Simulation summary

amorphous Si3N4 with 4.3×10¹⁴ cm⁻² NH2 and 4.3×10¹⁴ cm⁻² NH, reaction [C5H9O2]* + Ru(tmm)(CO)3 → [C5H9O2]Ru(tmm)(CO)2* + CO (Ru(tmm)(CO)3 = tricarbonyl(trimethylenemethane)ruthenium) at a full inhibitor layer of pivalic acid (bound by tBuCOOH + NH2* → C5H9O2* + NH3; 3.4 per nm²), less one molecule per cell,, 1.16 nm² supercell by r2SCAN+rVV10 (remark: one patch of a glass that a learned potential made; the slab has a lower form) -> net Bader charge of the reacting O atom at the TS -1.24 e, net Bader charge of the reacting Ru atom at the TS 0.89 e, net Bader charge of the reacting C atom at the TS 1.15 e
diamond-cubic Ge (Fd-3m), substitutional Se impurity, experimental lattice constants, q = 0 by DFT (r2SCAN) (remark: such values missed their lab check; one k-point can split like atoms by about 0.3 eV) -> initial-state Ge 2p core-level binding energy shift relative to the pristine crystal, averaged over 3 atoms at 2.6 Å from the defect center (lower value of 2 inequivalent site types at that distance) 0.34 eV, Ge 2p BE(defective) − BE(pristine), initial state only, single atom, higher-valued of 2 kinds of site at 2.6 Å from the defect centre 0.56 eV, initial-state Ge 2p core-level binding energy shift relative to the pristine crystal, averaged over 8 atoms at 4.0 Å from the defect center (lower value of 2 inequivalent site types at that distance) 0.07 eV, mean Ge 2p BE shift vs. defect-free bulk in the initial-state approximation (3 atoms 4.0 Å from the defect centre, higher-valued of 2 groups at this distance) 0.13 eV, initial-state Ge 2p core-level binding energy shift relative to the pristine crystal for an atom 4.7 Å from the defect center 0.09 eV
polar Pca2₁ ZrO2 with cation-site fractions of 3.12% Lu and 3.12% Ta, unstressed, one Zr30LuTaO64 SQS, +P to −P along the lowest unconstrained path located, 32 f.u. switched by r2SCAN+rVV10 -> volume per cation at the transition state 33.93 Å^3, theoretical energy band gap (at the transition state) 4.4 eV
gaseous ScCp3⁻, doublet, anion of: tris(cyclopentadienyl)scandium by ωB97X-D3(BJ) -> center-to-ligand d_min(Sc–C) 2.617 Å, longest Sc–C distance from the central atom to a ligand 2.635 Å, ∠(Cp_cent–Sc–Cp_cent) 120 °
unsupported 2-cation-layer HfO2 (111) slab cleaved from the monoclinic P21/c phase, lateral cell dimensions optimized, as-cut areas used, no adsorbates by r2SCAN+rVV10 (remark: not checked against measurements; the film left that phase as it relaxed, and what it became depends on the search) -> effective CN in cation plane 1, numbered from the surface inward and averaged over both faces 6.9
triclinic WO3 (P-1) by RPBE//rev-vdW-DF2 (remark: not checked against measurements; has imaginary modes) -> harmonic formation enthalpy at 298 K relative to solid W and gaseous O2 at 1 bar -1.992 eV/atom
isolated Xe⁰–Ta⁰ atom pair, vs. E_cm, classical scattering on the repulsive part of V(r), lowest state found by scalar-relativistic CCSD(T) (remark: not checked against measurements) -> σ_m at 100 eV 6.03 Å², σ_m at 300 eV 3.80 Å², σ_m at 1000 eV 2.14 Å²
SiH2(NEt2)2 adsorbed on Si0.5Ge0.5(100)-(2×1), with one Cl on each dimer atom, non-dissociative adsorption, θ = 0.41 nm⁻² by r2SCAN+rVV10 (remark: one random arrangement of the alloy) -> adsorbate charge state from Bader charge analysis (net charge, electron gain negative) 0.02 e, vacuum level shift upon adsorption -0.10 eV
Si(111) capped by a monolayer of Cl, one on each topmost Si, etch step (*Si)SiCl3 + *Si-Cl → *Si-*Si + SiCl4(g), where the two that stay were already bonded before the step (SiCl4 leaving, with a neighbour's Cl; once the site has reacted with 2 HCl), 1.15 nm² surface cell by rev-vdW-DF2//r2SCAN+rVV10 (remark: r2SCAN+rVV10 missed its lab check on desorption; includes the strain of a crowded layer) -> reaction energy with the separated products as the final state -0.05 eV
polar Pca2₁ ZrO2 containing Bi on 18.8% of cation sites together with compensating O-site vacancies on 4.69% of O sites, cell and ions relaxed to zero stress, single Zr26Bi6O61 SQS cell by r2SCAN+rVV10 (remark: not checked against measurements; a more distorted form of the stress-free polar phase is lower; uncertain, as one strain is very soft) -> K_VRH 154 GPa, Hill-averaged shear modulus 67 GPa
Si vacancy near the interface of coherently strained Si0.5Ge0.5 on a Si(001) substrate, at a depth of 3.5 Å in the Si0.5Ge0.5 from interface 1, with 2 Ge + 2 Si as nearest neighbors by hybrid DFT (HSE06) (remark: one site in one model) -> integrated spin density in charge state 0 0.00 Bohr magnetons, smallest Si-Ge spacing across the vacancy for defect charge 0 2.87 Å
gaseous ZnEtBr, name: bromo(ethyl)zinc by ωB97M-V//ωB97X-D3(BJ) -> C 2p contribution to the hole orbital after ionisation without geometry relaxation 57 %, Br 4p contribution to the hole orbital after ionisation without geometry relaxation 19 %, H 1s contribution to the hole orbital after ionisation without geometry relaxation 11 %, Zn 4s contribution to the hole orbital after ionisation without geometry relaxation 7 %, fraction of the vertically ionized orbital outside the occupied free-atom shells 4 %, root-mean-square (RMS) radius of the orbital from which the electron is removed in vertical ionization 2.1 Å
a shorted capacitor of tetragonal (P4mm) PbTiO3 (001) between Pt(001) electrodes, 9 cation planes thick, ending in PbO, fcc Pt strained to fit the film, abrupt single-domain model, planes counted from the interface that the polarization points away from by r2SCAN+rVV10 (remark: not checked against measurements) -> mean Bader charge per cation in cation plane 7 1.43 e, mean Bader charge per cation in cation plane 8 2.29 e, mean Bader charge per cation in cation plane 9 1.18 e
clean NiSi(010) surface (indexed in Pnma with b as the shortest axis), As atom (in AsH; bonded to H, and to Si and 2 Ni of the surface) of reacted AsH3 (split into AsH (on Ni and Si) and 2 × H (on Si)), surface coverage 0.89 nm⁻² by RPBE ΔSCF on r2SCAN+rVV10 geometries (remark: not checked against measurements; the thin slab distorts; the surface is metastable, as it has a lower form; other products may be lower) -> E_B(As 3d5/2) + Φ(adsorbate-free surface) − E_B(As 3d5/2 of As bonded to 3 H in gas-phase AsH3) -3.38 eV
TS for gas-phase protolytic ligand exchange between WF6 and CH3CH(CH3)OH forming W(CH3CH(CH3)O)F5 with release of HF, singlet reaction channel by ωB97X-D3(BJ) -> bond-breaking W···F distance 2.24 Å, MBO(W–F) for the breaking bond 0.45, bond-breaking H···O distance 1.27 Å, MBO(H–O) for the breaking bond 0.34, forming W–O bond length 1.99 Å, Mayer bond order of the incipient W···O bond 0.86
low-cristobalite SiO2 (101) facet carrying trimethylsilyloxy groups at 2.4/nm² and OH at 2.4/nm², O atom (in C5H10O2; bonded to C, and to Si of the surface) of reacted tBuCOOH (turned into C6H13O2 (with CH3 from the slab, on Si)), surface coverage 0.61 nm⁻² by r2SCAN ΔSCF on r2SCAN+rVV10 geometries (remark: its lab check passed, but had no case like this; one of several forms of this termination; other products may be lower) -> O 1s core-electron binding energy (CEBE) from the adsorbate-free substrate's vacuum level on a scale anchored to one measured line 536.98 eV, O 1s binding energy shift relative to the substrate peak -0.28 eV, initial-state contribution to the O 1s core-level shift relative to the substrate peak -0.05 eV, relaxation contribution to the O 1s chemical shift with respect to the substrate peak -0.23 eV
hafnon (HfSiO4), Si on the Hf site, lowest-energy configuration for each charge state by hybrid DFT (HSE06) (remark: not checked against measurements) -> E(0/1-) - E_VBM 5.17 eV, pressure coefficient of ε(0/-1) − E_V 71 meV/GPa, d[E_C − ε(0/-1)]/dP -46 meV/GPa
amorphous Si36O75H6 cell representing SiO2 with one OH per six silicon atoms, one CO2 molecule, at the bottleneck in one periodic cell, closest contact 1.97 Å between O of the gas and H of the glass, opening centred 0.7 Å from the nearest atom of the undisturbed structure by transition-state theory on r2SCAN+rVV10 (remark: not checked against measurements; the glass is a bond-switching model; may hold only below about 10^4 Pa; a lower path may be missing; uncertain by an order of magnitude or more; a real film may be far more permeable) -> common logarithm of that cell's permeation coefficient in mol/(m s Pa) for a dilute gas at 25 °C -24.1
W at the Σ11 (332)[1-10] symmetric tilt grain boundary in bcc Mo, on a Mo site at a distance of 2.5 Å from the grain boundary plane, 1 solute atom per 0.93 nm² of boundary by DFT (r2SCAN) (remark: this method missed its lab check) -> segregation energy relative to a substitutional site in bulk Mo (negative = favorable segregation) 0.08 eV
gaseous Mo(NtBu)(NMe2)2⁻, doublet, anion of: (tert-butylimido)bis(dimethylamido)molybdenum by ωB97M-V//ωB97X-D3(BJ) -> electronic energy of the quartet relative to the doublet 0.35 eV
the gas-phase ligand exchange Pt(acac)2 + Zn(C2H5)2 → Pt(C2H5)(acac) + Zn(C2H5)(acac), acac: acetylacetonate by PBE0-D3(BJ)//ωB97X-D3(BJ) (remark: not checked against measurements; a species has a lower, rearranged form) -> H(products) − H(reactants) at 298 K -27.8 kJ mol⁻¹
polar Pca2₁ HfO2 containing Al on 6.25% of cation sites together with compensating O-site vacancies on 1.56% of O sites, (111) film, 0% biaxial strain, Hf30Al2O63 SQS cell, homogeneous polarization switching via Pbcm with O crossing the cation planes by r2SCAN+rVV10 (remark: not checked against measurements) -> energy barrier for polarization reversal 158.0 meV per formula unit, reaction energy of polarization switching, E_final − E_initial, without dopant rearrangement 13.9 meV per formula unit, spontaneous polarization P_s (half the switched charge along c) 72.4 μC/cm2, spontaneous polarization along the film normal 42.2 μC/cm2
amorphous Al2O3 with 7.2 OH per nm², reaction C3H9OSi* + H2 → C3H10OSi + H* at a full inhibitor layer of chlorotrimethylsilane (bound by SiMe3Cl + H* → SiC3H9* + HCl; 2.7 per nm²), 1.11 nm² cell, gas at 10 Pa by transition-state theory on optB88-vdW//r2SCAN+rVV10 (remark: r2SCAN+rVV10 missed its lab check on layers' densities and losses; one patch of a glass that a learned potential made; the slab has a lower form) -> Arrhenius parameter E_a for the rate constant from the adsorbed state at 250 °C 1.83 eV, common logarithm of the forward reaction rate coefficient (per second, from the adsorbed state) at 250 °C -6.2, log10 of the reactive sticking coefficient at 250 °C -21.2
Te + Te system (two neutral atoms in free space), lowest-lying state found, measured from the free-atom dissociation limit by scalar-relativistic Hartree-Fock (remark: not checked against measurements) -> interaction energy ΔE_int at 2.4 Å -0.762 eV
N-for-O substitution at the (010)-plane 180° ferroelectric domain wall in o-phase (Pca2_1) Hf0.5Zr0.5O2, with the tetragonal pattern kept and the polar layers in register, cations ordered in planes that alternate along c, at +1% biaxial strain across the polar axis, charge -1, defect at (0.25, 0.75, 0.25) of the non-polar parent's cell, 3-fold O site, one defect per 53 Å² of wall by r2SCAN+rVV10 (remark: not checked against measurements; the wall slides freely from some places; the wall is held partway through a step, so it depends on the defects' spacing; uncorrected for its images' field, which can attract the wall) -> energy of attraction between the defect and the domain wall (negative if they repel) 0.134 eV
Cl occupying a Co site at the coincidence-site-lattice Σ5 (310)[001] symmetric tilt boundary in fluorite CoSi2, on a Co site at a distance of 0.2 Å from the grain boundary plane, 1 solute atom per 0.89 nm² of boundary by DFT (r2SCAN) (remark: not checked against measurements) -> bulk-to-segregation-site energy difference for the solute, substitutional in bulk CoSi2 as reference (negative = exothermic segregation) -0.39 eV
Si–N bond cleavage by aqueous OH⁻ in the silicon nitride cluster model Si(NH2)2F-NHSiH3, with 3 extra explicit water molecules and 1 M etchant, via an associative route by DLPNO-CCSD(T)/CBS//B3LYP-D4 plus ωB97M-V/SMD solvation (remark: this method missed its lab check) -> Gibbs free energy of the product complex relative to the separated reactants at 25 °C -26.2 kJ mol⁻¹
ZnO (P63mc) with Sb on 2.78% of the Zn sites (1.2×10²¹ cm⁻³), periodic array of neutral dopants, at the undoped r2SCAN lattice, site symmetry 3m, no spin-orbit coupling by DFT (r2SCAN) (remark: not checked against measurements; another form is close in energy, and other methods may prefer it) -> impurity scattering potential for electrons (rms matrix element times cell volume) at q = 0.60 Å⁻¹ and 1.05 eV from the conduction band edge 110 eV Å³
O vacancy decorated with NH near the interface of amorphous Al2O3 on amorphous InGaZnO4, 5.1 Å from interface 1 on the amorphous Al2O3 side by hybrid DFT (HSE06) (remark: one site in one model; a nearby site is lower; a lower state of another sort isn't counted; a lower structure may be missing; not checked against measurements) -> reaction energy for passivation with N2 and H2 molecules as sources and sinks of atoms (negative if exothermic), E_F at mid-gap of amorphous InGaZnO4 0.95 eV, E_pass for NH3 passivation with H2 evolution, negative if exothermic, E_F = midgap of amorphous InGaZnO4 2.06 eV
gas-phase dissociative electron attachment e⁻ + Ga(O)Me → GaO + CH3⁻ by CCSD(T)//ωB97X-D3(BJ) (remark: not checked against measurements) -> thermochemical threshold at 0 K 2.92 eV
bixbyite In2O3 (Ia-3), P on the O site, spin magnetic moments of 1 and 0 μB in charge states +2 and +1, respectively by hybrid DFT (HSE06) (remark: it has rearranged away from the named sites; one charge is never the lowest (negative U)) -> total mass-weighted distortion ΔQ (+2/+1) 2.56 amu^½ Å, maximum ionic displacement between the +2 and +1 charge states 0.12 Å
a-InGaZnO4 cooled at a rate of 3 × 10¹² K/s, In atom (with a share of the trapped electrons; neighbours O at 2.14, 2.29 and 2.37 Å; H at 2.16 Å; nearest metal In at 2.96 Å; 1.62 Å from the defect) at an O vacancy holding one H (charge -1; as H on metal; the missing O was bonded to 3 In; nearest metals In at 1.6 Å, In at 2.1 Å, In at 2.2 Å, Ga at 2.9 Å and Ga at 3.5 Å) by DFT (r2SCAN) (remark: a learned potential made the glass; metals trap two of the electrons, and in HSE06 such forms are almost never as stable as charge +1) -> s-electron gain inside the atomic sphere vs. the same atom with no defect 0.23